First-principles data

crystal; symmetry; measured; functional; shear modulus (Hill average) [GPa]; Young's modulus (Hill average) [GPa]; Poisson's ratio (Hill average); longitudinal speed of sound in a polycrystal [km/s]; transverse speed of sound in a polycrystal [km/s]; elastic Debye temperature [K]
orthorhombic NbTaW; Imma; NbTaW (bcc, Im-3m): Young's modulus = 316.7 GPa (film, nanoindentation); MACE-MPA-0 (machine-learned potential); 63.66; 174.2; 0.368; 4.664; 2.131; 272.5
orthorhombic Ag₂SnS₂Se; Cmc2₁; -; PET-OMat-S (machine-learned potential); 13.04; 35.70; 0.369; 3.525; 1.608; 181.7